DFT results

| crystal | space group | case | method | remark | result |
|---|---|---|---|---|---|
| CpTiCl3* + AlCl₂* → CpTiCl2* + AlCl₃* on the Al-terminated γ-TiAl(110) surface | - | - | harmonic transition-state theory on r2SCAN+rVV10//rev-vdW-DF2 | the same calculation in rev-vdW-DF2 missed its lab check on barriers; the energy of spin polarization is rev-vdW-DF2's; the program warned about an electronic state; the saddle is only one stage's, and another may be higher; DFT didn't follow the whole path; the slab's lower magnetic state isn't used | log10 of the reverse rate constant in s⁻¹ at 300 °C, per site at unit coverages 2.6 |
| rhombohedral (R3m) InGaZnO₄ in which 6.25% of the Ga is replaced by Ge ([Ge] = 7.7×10²⁰ cm⁻³) | - | non-SOC calculation, crystal with distinct Ga and Zn layers, ordered array of charge-neutral dopants, undoped lattice constants from r2SCAN | TASK on r2SCAN geometries | not checked against measurements | doping-induced valence band edge shift (aligned at the host cores) -0.034 eV; band-unfolding weight of the VBM state 97 %; Ge share of the VB edge 0.0 %; change in CBM energy due to doping, with the host atom cores as reference -0.120 eV; Bloch spectral weight of the CB edge 99 %; Ge character at the bottom of the conduction band 2.5 % |
| clean Ru(0001) surface | - | reaction Ta(NMe2)5 → C10H29N5Ta* + H* (by C-H scission; Ta(NMe2)5 = pentakis(dimethylamido)tantalum) at a full inhibitor layer of butanethiol (bound by BuSH → C4H9S* + ½ H2; 5.7 per nm²), less one molecule per cell,, slab cell with a surface area of 1.57 nm² | r2SCAN+rVV10 | not checked against measurements; from a constrained structure, not a true saddle | apparent barrier (transition state vs. separated reactants) 3.55 eV; activation barrier relative to the adsorbed state 4.24 eV; shift of the transition-state energy by the inhibitor, inhibited less uninhibited surface, each at its best site 5.69 eV |
| Cs–Cs pair (neutral atoms, isolated) | - | zero of energy at infinitely separated atoms, lowest electronic state obtained | scalar-relativistic MP2 | not checked against measurements | pair interaction energy at an interatomic distance of 2.6 Å 2.933 eV; pair interaction energy at an interatomic distance of 2.8 Å 1.648 eV; pair interaction energy at an interatomic distance of 3 Å 0.920 eV; pair interaction energy at an interatomic distance of 3.25 Å 0.409 eV; pair interaction energy at an interatomic distance of 3.5 Å 0.286 eV; pair interaction energy at an interatomic distance of 3.75 Å 0.081 eV |
| gaseous SiPh(OMe)3 | - | name: trimethoxy(phenyl)silane | ωB97M-V without VV10//ωB97X-D3(BJ) | - | dipole moment μ 0.97 D |
| cubic YMgCu₄ | F4̄3m | r2SCAN-optimized geometry | HSE06 + Boltzmann transport with a constant mean free path | the same calculation in r2SCAN missed its lab check | apparent carrier conc. n_Hall at 295 K (from magnitude of avg. RH) 5.03 ×10²² cm⁻³; Hall mobility per nanometre of carrier mean free path (T = 295 K) 0.955 cm² V⁻¹ s⁻¹ |
| amorphous In-Ga-Zn oxide (In:Ga:Zn = 2:1:1) | - | Zn atom (neighbours O at 1.92, 1.94 and 2.04 Å; nearest metal Ga at 2.62 Å; 4.61 Å from the defect) at an O vacancy holding one H (charge 0; as H on metal; the missing O was bonded to 3 In and 1 Ga; nearest metals In at 1.8 Å, In at 2.4 Å, Ga at 2.5 Å, In at 3.5 Å and In at 3.6 Å) | r²SCAN | a learned potential made the glass; this form is never the stable one in HSE06 | l = 0 component of the spin population in the atom's PAW augmentation sphere 0.059 electrons; p contribution to the atom's net spin in its projector augmented-wave (PAW) sphere 0.069 electrons; local d spin magnetization in the PAW sphere 0.011 electrons |
| amorphous SiO2 with 4.1 OH per nm² | - | tetrakis(ethylmethylamido)hafnium adsorbed on a full inhibitor layer of (dimethylamino)trimethylsilane (bound by SiMe3(NMe2) + H* → SiC3H9* + C2H7N; 2.8 per nm²), 1.45 nm² cell | r2SCAN+rVV10 | one patch of a glass that a learned potential made; the slab has a lower form | shortest H–O distance between the molecule and the surface (H in the molecule, O in the surface) 2.48 angstrom; height of the precursor Hf atom above the topmost heavy atom of the undisturbed layer 2.6 angstrom; sum of the Bader net atomic charges over the adsorbed molecule 0.00 e |
| SiClOH on Si-terminated tetragonal MoSi₂(112) | - | - | r2SCAN+rVV10//rev-vdW-DF2 | the same calculation in rev-vdW-DF2 missed its lab check | E_f (vs. H₂O(g), SiH₄(g), HCl(g), H₂(g)) -2.38 eV |
| gaseous InCl2(NMe2) | - | - | PBE0-D3(BJ) | - | central-atom-to-ligand In-Cl distance 2.310 angstrom; central-atom-to-ligand In-N distance 1.985 angstrom; IAO charge on the central In 1.03 e; atoms-in-molecules (AIM) charge of the central In atom 1.61 e |
| isolated neutral B–Al atom pair | - | lowest-energy electronic solution found | scalar-relativistic r2SCAN | - | highest occupied molecular orbital energy at a separation of 1.3 Å -5.26 eV; highest occupied molecular orbital energy at a separation of 1.4 Å -5.45 eV; highest occupied molecular orbital energy at a separation of 1.5 Å -5.63 eV; highest occupied molecular orbital energy at a separation of 1.6 Å -5.80 eV; highest occupied molecular orbital energy at a separation of 1.8 Å -5.44 eV |
| amorphous InGaZnO4 (cooled at 270 K/ps) | - | O atom (bonded to 1 In, 1 Ga and 1 Zn at 1.82 to 2.10 Å), defect-free, quenched sample 5 | HSE06 on r2SCAN geometries | such values missed their lab check; a learned potential made the glass | ¹⁷O C_Q 5.60 MHz |
| polar orthorhombic (Pca21) HfO2 with La on 6.25% of the cation sites, compensating vacancies on 1.56% of the O sites and uncompensated vacancies on 1.56% of the O sites | - | stress-free, one quasi-random Hf30La2O62 cell, single domain, axis 1 the long one and 3 along the polarization as counted from fluorite | PBEsol | not checked against measurements; the gap is narrow, which makes responses unsure | e33 -1.52 C m⁻²; e31 -1.55 C m⁻²; e32 -1.51 C m⁻²; e15 -0.27 C m⁻²; e24 0.61 C m⁻² |
| gas-phase reaction Hf2F8 → 2 HfF4 | - | - | PBE0-D3(BJ) | not checked against measurements | ΔH_diss at 298 K 85.4 kJ mol⁻¹; molar reaction entropy at 298 K, 1 bar 149 J/(mol K) |
| 7 atomic planes of Ta-terminated cubic (rock-salt) TaN(111) sandwiched between two fcc Ir(111) electrodes | - | stack listed bottom to top, 4:3:4 surface unit cells, maximum strain 0.7%, twist between close-packed rows of successive crystals 30° then 30°, leads twinned | PBEsol | the same calculation in r2SCAN missed its lab check; an idealized interface | Wad between the TaN and the upper Ir 6.31 J m-2 |
| Si–Si bond oxidation in SiF₃-SiH₃ (Si cluster model) by aqueous HO₂⁻ | - | extra explicit H2O: 3, etchant: 1 mol/L, reaction type: multistep oxidation | ωB97M-V/C-PCM//B3LYP-D4 | this method missed its lab check; in ωB97M-V/SMD it lies below a neighboring minimum, so is no barrier from that side | TS2 free energy vs. free reactants (2 H transfers, 25 °C) 5.5 kJ mol⁻¹; Gibbs free energy of the fourth transition state (Si-O bond cleavage) relative to the separated reactants at 25 °C -45.1 kJ mol⁻¹ |
| monoclinic HfO₂ | - | substitutional Cr impurity at the Hf site (CrHf), total magnetic moment 2 μB for q = +2 and 1 μB for q = +1 | r²SCAN | the same atoms are lower as another defect; the spin is unsure; one charge would lose its carrier to a band | offset ΔQ of the potential energy curve minima for charge states +2 and +1 2.55 amu^½ Å; largest atom displacement on changing charge state, +2/+1 0.15 angstrom |
| the gas-phase reaction CF2CCHC(CF2)OH → CF2CCHC(CF2)O + H | - | - | optB88-vdW//PBE0-D3(BJ) | - | heat of reaction, ΔH, at 298 K 327.1 kJ mol⁻¹ |
| SiHI₂ adsorbed on the Si-precovered (2.6 nm⁻²), Ni/Si-terminated (111) surface of NiSi | - | lateral cell area: 1.16 nm² | RPBE//rev-vdW-DF2 | the same calculation in rev-vdW-DF2 missed its lab check on clean surfaces; an adsorbed state may be short-lived | ΔE_ads relative to the clean surface (positive = weaker adsorption) 0.13 eV |
| zinc- and hafnium-codoped wurtzite GaN, with 4.17% and 4.17% of cation sites occupied, respectively | - | zero external stress, random alloy modelled by one Ga₄₄Zn₂Hf₂N₄₈ SQS | HSE06 | not checked against measurements | longitudinal wave velocity along the c axis at constant electric displacement 7.73 km s⁻¹ |
| Cl atom transfer from adsorbed SiCl₃N(CH₃)₂ to the Si-terminated NiSi₂(111) surface, leaving SiCl₂N(CH₃)₂* | - | - | RPBE//rev-vdW-DF2 | not checked against measurements | reaction energy with each species adsorbed separately -0.69 eV |
| θ-TaN(0001), with a full layer of NH in the places of the next N | - | reaction N-H* + HfCl4 → N-HfCl3* + HCl, A = 0.89 nm², P = 10 Pa | transition-state theory on r2SCAN+rVV10 | this method missed its lab check on sticking probabilities; its electronic state is in doubt | log10 of the site-normalized net reaction rate in s⁻¹ at 150 °C, with competing channels neglected 4.2; log10 of the site-normalized net reaction rate in s⁻¹ at 250 °C, with competing channels neglected 4.1; log10 of the site-normalized net reaction rate in s⁻¹ at 350 °C, with competing channels neglected 4.1; log10 of the site-normalized net reaction rate in s⁻¹ at 450 °C, with competing channels neglected 4.0 |
| the aqueous cleavage of the Si-O bond of SiF2-O in the ring SiF2O(SiH2O)3 (a cluster model of SiO2) by OH⁻ | - | 3 further explicit waters, etchant at 1 mol/L, associative path | r2SCAN-D4/SMD//B3LYP-D4 | this method missed its lab check | activation free energy at 25 °C (largest rise from the reactants or any earlier minimum) 55.6 kJ mol⁻¹; log10 k (Eyring, per bond, k in s⁻¹, 25 °C, 1 M etchant) 3.1 |
| bare W(110) | - | reaction C4H11OSi* → CH3* + C3H8OSi* at a full inhibitor layer of methoxytrimethylsilane (bound by SiMe3(OMe) → SiC4H11O* + ½ H2; 2.7 per nm²), 1.48 nm² cell | transition-state theory on r2SCAN+rVV10 | this method missed its lab check on layers' densities and losses; a product that is written as adsorbed lies loose; other bonds change too; some of the layer's molecules broke further as it was packed; the products may lie far above their lowest places | log10(k_−1/s⁻¹) for the reverse step at 250 °C 5.4 |
| molybdenum–CH₃C(CH₂)(CH₃)N fragment on the Si-terminated Mo₃Si(110) surface | - | - | RPBE//rev-vdW-DF2 | the same calculation in rev-vdW-DF2 missed its lab check | formation energy ΔEf with respect to solid molybdenum and gaseous CH₄, NH₃ and H₂ 5.03 eV |
| hexagonal Hf₆NiSb₂ | P6̄2m | r2SCAN-optimized geometry | HSE06 + Boltzmann transport with a constant mean free path | the same calculation in r2SCAN missed its lab check; so anisotropic that a polycrystal's value can lie far from the mean | apparent carrier conc. n_Hall at 295 K (from magnitude of avg. RH) 0.238 ×10²² cm⁻³ |
| amorphous indium gallium zinc oxide (In:Ga:Zn = 3:1:2 in atomic ratio) with interstitial fluorine | - | fluoride site at q = -1, bond lengths F–Zn 2.06 Å and F–In 2.11 Å, EF at the CBM, referenced to ½F₂ | HISS | a learned potential made the glass; not checked against measurements; one site in one model; includes a lasting rearrangement of the glass | defect formation energy, q = -1 -3.45 eV |
| cubic Rh | Fm3̄m | interstitial S (Sᵢ), in 1 bar H₂S + 1 bar H₂, provided no compound precipitates | RPBE on rescaled r2SCAN geometries | not checked against measurements | log10 of the sulfur solubility (atoms per host atom) at 100 °C -30.7; log10 of the sulfur solubility (atoms per host atom) at 400 °C -18.4; log10 of the sulfur solubility (atoms per host atom) at 800 °C -12.6 |
| AlB2-type ScB₂ | - | r2SCAN-optimized geometry | PBEsol | - | ρλ along the a axis at constant λ 9.28 ×10⁻¹⁶ Ω m²; ρ₀λ product along c (constant mean free path approximation) 11.1 ×10⁻¹⁶ Ω m²; resistivity × mean free path (constant MFP, based on direction-averaged conductivity) 9.81 ×10⁻¹⁶ Ω m² |
| acetic acid adsorbed on bare Si(100), with buckled dimers (p(2×2)) | - | coverage 0.85 per nm², intact | RPBE-D3//r2SCAN+rVV10 | the same calculation in r2SCAN+rVV10 missed its lab check | energy of adsorption, negative when adsorption is favorable -1.03 eV |
| hexagonal MoTe₂ | - | substitutional Ti impurity at the Mo site (TiMo) | HSE06 | less sure for a partly filled d or f shell; this method missed its lab check | transition level ε(0/1−) measured from the VBM 0.35 eV; transition level ε(0/1−) measured down from the CBM 0.86 eV; transition level ε(1−/2−) measured from the VBM 0.73 eV; transition level ε(1−/2−) measured down from the CBM 0.48 eV |
| isolated neutral Si–Bi atom pair | - | zero of energy at infinitely separated atoms, lowest electronic state obtained | scalar-relativistic ωB97M-V | not checked against measurements; lacks spin-orbit coupling, which matters here | pair interaction energy at an interatomic distance of 1 Å 145.0 eV; pair interaction energy at an interatomic distance of 1.1 Å 94.46 eV; pair interaction energy at an interatomic distance of 1.2 Å 62.55 eV; pair interaction energy at an interatomic distance of 1.3 Å 41.59 eV; pair interaction energy at an interatomic distance of 1.4 Å 27.36 eV; pair interaction energy at an interatomic distance of 1.5 Å 17.52 eV |